Simulation summary

- Ge1 Hf1 Ti1 (space group I4/mmm), (001) surface plane, 14.7 Å thick film: HSE06 N(E) within ~0.2 eV of EF 0.619 states/eV per atom
- HfTi3As2P2 (space group P3m1), (11-20) surface, 3.6 Å film: HSE06 WF 4.81 eV
- As1 Se3 Y4 (space group Pm-3m), La atom occupying an Y lattice site (next to 2 As and 4 Se), 1 of 16 replaced: PBEsol ΔE_sub -0.03 eV
- Ge3 Mo1 Si3 W2 (space group Fmm2): r²SCAN-L N(E) within ~0.4 eV of EF 0.185 states/eV per atom
- Nb1 Pd1 Si1 (space group Pnma): HISS theoretical band-gap energy 0.00 eV
- Al3 Ru1 Ta2 (space group P63/mmc), neutral Ta-on-Ru antisite, supercell size: 36 atoms: rev-vdW-DF2 N(E) within ~0.4 eV of EF 0.649 states/eV per atom
- Ba1 Cl4 Zn1 (space group Pbcn), (001) surface plane, 6.8 Å thick film: r²SCAN+D4 theoretical band-gap energy 5.51 eV
- scheelite-type ZrGeO4, W atom occupying a Zr lattice site, 1 of 4 replaced: PBEsol+SOC (remark: doubtful: the moment doesn't fit the electron count, so bands are partly filled on this k-mesh) total spin magnetic moment of the cell 1.884 Bohr magnetons, largest single-site spin moment (m_max) 1.380 Bohr magnetons, largest single-atom μ_orb (magnitude) 0.212 Bohr magnetons
- Mg3 S2 Te4 Zn3 (space group Cm), neutral Te-on-Zn antisite (site 2 of 3), 36-atom supercell, elemental reference states: PBEsol+D3(BJ) (remark: doubtful: it includes the strain energy of another functional's geometry) formation energy 2.18 eV
- SnGeBi4Te8 (space group Cm): LDA (remark: doubtful: it includes the strain energy of another functional's geometry) formation energy from the elements -0.17 eV per atom
- GdFeO3-type BiMnO3: HISS largest single-site spin moment (m_max) 3.640 Bohr magnetons; vs expt.: BiMnO3 (monoclinic perovskite, C2): ordered moment = 3.2 μB (for Mn, 20 K, neutron powder diffraction)
- Mg3 Mo1 N4 (space group C2/m), (100) surface plane, 9.0 Å thick film: r²SCAN+D3(BJ) ionisation energy 5.01 eV
- B2 Ge1 Mn5 (space group I4/mcm): PBEsol cell volume per atom 9.9 A^3/atom
- F2 I1 O2 Rb1 (space group Pca21): r²SCAN+rVV10 theoretical band-gap energy 4.61 eV
- L21 ScNi2Ga: r²SCAN+rVV10 formation energy from the elements -0.58 eV per atom
- Cs1 Ir1 O4 Rb2 (space group I-4m2), F atom occupying an O lattice site, 1 of 16 replaced: HSE06 ΔE_sub -2.43 eV
- As4 In6 N1 P1 (space group Pm), neutral native As interstitial, 24-atom supercell, elemental reference states: PBEsol (remark: doubtful: the cell isn't fully relaxed) formation energy 1.14 eV
- Hf5 Mo1 Ru4 (space group P4/mmm), (110) surface plane, 4.5 Å thick film: HSE06 WF 3.92 eV
- Hf6 In2 Pd1 (space group P-62m), neutral In-on-Hf antisite (13-fold site), 27-atom supercell, elemental reference states: r²SCAN+SOC formation energy 0.43 eV
- Ru1 Ti3 (space group Cmcm), (010) surface plane, 8.8 Å thick film: r2SCAN WF 4.17 eV
- O2 S1 Se3 Sn4 Te2 (space group Pm): r²SCAN+rVV10 formation energy from the elements -0.54 eV per atom
- Bi2 Ru1 Sc6 (space group P-62m), neutral vacant Bi site, 27-atom supercell, elemental reference states: PBEsol formation energy 3.31 eV
- Cd1 Cu1 Sc3 Si2 Zn2 (space group Amm2): MS2 N(E) within ~0.4 eV of EF 0.322 states/eV per atom
- NaTl2AlF6 (space group Fm-3m), neutral Tl-on-Al antisite, 40-atom cell, from the pure elements: LDA (remark: doubtful: it includes the strain energy of another functional's geometry) formation energy 7.71 eV
- As1 Cs1 P1 S7 V1 (space group P1): TM largest single-site spin moment (m_max) 1.744 Bohr magnetons
- H1 I1 O1 Sr1 (space group P63mc), neutral native I interstitial, 32-atom supercell, elemental reference states: HSE06 formation energy 2.31 eV
- Co1 Cu5 Sn6 (space group R-3), (11-20) surface plane, 7.0 Å thick film: HSE03 N(E) within ~0.2 eV of EF 0.477 states/eV per atom
- Hf1 Mg2 O4 (space group C2/m), (100) surface plane, 15.8 Å thick film: rev-vdW-DF2 theoretical band-gap energy 3.92 eV
- As1 Ca1 Mg2 Sb1 (space group P3m1): MS-PBEl theoretical band-gap energy 1.25 eV
- K2NiF4-type Sr2SnO4 (space group I4/mmm): HSE06 cell volume per atom 14.8 A^3/atom
- IrRh2Ni5 (space group I4/mmm): r2SCAN cell volume per atom 12.1 A^3/atom
- Sc3In2AlN6 (space group P2/m), neutral In vacancy, 24-atom cell: LDA (remark: doubtful) total spin magnetic moment of the cell 0.008 Bohr magnetons, largest single-site spin moment (m_max) 0.003 Bohr magnetons